First-principles data

Task: estimate the HSE06 result for NaKRbSb (P63mc, #186).
Answer: theoretical minimum direct band gap 0.850 eV and harmonic average of the effective mass of holes over crystal directions 0.674 m₀

Q: What does GGA-PBEsol give for V2Ni2Se3S3 (Pm, #6)?
A: The formation energy from the elements is -0.65 eV per atom.

Task: estimate the GGA-PBEsol result for Sm3LaN4 (Pm-3m, #221) ([110] axis strained uniaxially by -3.6%).
Answer: net magnetization 1.88 μ_B/atom

Task: estimate the r2SCANh result for stannite-type ZnCu2GeTe4 (remark: doubtful).
Answer: theoretical minimum direct band gap 0.432 eV

Task: estimate the MACE-MPA-0 (machine-learned potential) result for Cu2AgI4 (P-42m, #111) (-1% (110) biaxial strain).
Answer: energy difference ΔE with respect to the unstrained lattice 0.727 meV atom⁻¹ and avg. in-plane stress (+ = tension) -0.351 GPa

Q: What does LDA give for RuSb4 (C2221, #20)?
A: The volume is 24.5 Å3/atom.

Q: What does B3LYP give for BiInCs2Br6 (Fm-3m, #225) (-2% (001) biaxial strain)?
A: The theoretical VBM–CBM gap is 1.47 eV.

Measurements on PbTe (rock salt, Fm-3m) at ambient pressure find a band gap of 0.31 eV (300 K).
Q: What does BEEF-vdW give for lead telluride (Pm-3m, #221) (at 4.5 GPa)?
A: The theoretical VBM–CBM gap is 0.00 eV.

Q: What does r²SCAN give for InAlGa6As7Sb (Cm, #8) ([001] axis strained uniaxially by -1%)?
A: The unit-cell parameter a is 13.44 Å, the lattice constant b is 8.184 Å, the lattice parameter c is 6.988 Å, the density is 5.213 g cm⁻³, the average nearest-neighbor distance is 2.472 Å and the shortest Sb nearest-neighbour distance is 2.589 Å.

In the lab, unstrained CdSiP2 (chalcopyrite, I-42d) shows a density of 4 g/cm³. In the lab, unstrained CdSiP2 (tetragonal, I-42d) shows a = 5.678, c = 10.423 Å.
Task: estimate the HSE06 result for cadmium silicon phosphide chalcopyrite (-1.5% (001) biaxial strain).
Answer: unit-cell parameter a 5.608 Å, lattice parameter c 10.67 Å, density 4.007 g cm⁻³, average nearest-neighbor distance 2.324 Å, shortest Cd nearest-neighbour distance 2.548 Å and longest center-to-vertex distance in the Cd coordination polyhedron 2.548 Å

Q: What does LDA give for Au2NpGe2 (I4/mmm, #139) (remark: not the ground state)?
A: The theoretical VBM–CBM gap is 0.00 eV.

Task: estimate the LDA result for ZnHgTe2 (P63mc, #186).
Answer: volume 30.5 Å3/atom

Task: estimate the GGA-PBEsol result for Pt6HfY (Cmmm, #65) (P4/mmm site ordering).
Answer: N(E) within ~0.4 eV of EF 0.462 states/eV per atom

Q: What does GGA-PBEsol give for ZnSr2H6 (I4/mmm, #139)?
A: The volume is 11.3 Å3/atom.

Task: estimate the MACE-MPA-0 (machine-learned potential) result for dicalcium manganate (I4/mmm, #139) (remark: not the ground state).
Answer: volume 12.1 Å3/atom

Q: What does evGW0@PBEsol give for PdTeO3 (P21/m, #11) (+2% (001) biaxial strain)?
A: The theoretical minimum direct band gap is 2.215 eV and the median of the optical transition energies is 6.642 eV.